{"compound": "gaseous MoHF5", "system": "name: pentafluorohydridomolybdenum", "method": "binary-encounter-Bethe (BEB) theory on G0W0 levels//ωB97X-D3(BJ)", "remark": "not checked against measurements", "total electron-impact ionization cross section at 200 eV [Å²]": 9.52, "total electron-impact ionization cross section at 500 eV [Å²]": 6.33, "total electron-impact ionization cross section at 1000 eV [Å²]": 4.04}
{"compound": "gaseous GeHF2Cl", "system": "name: chlorodifluorogermane", "method": "binary-encounter-Bethe (BEB) theory on G0W0 levels//ωB97X-D3(BJ)", "remark": "not checked against measurements", "total electron-impact ionization cross section at 200 eV [Å²]": 7.01, "total electron-impact ionization cross section at 500 eV [Å²]": 4.32, "total electron-impact ionization cross section at 1000 eV [Å²]": 2.67}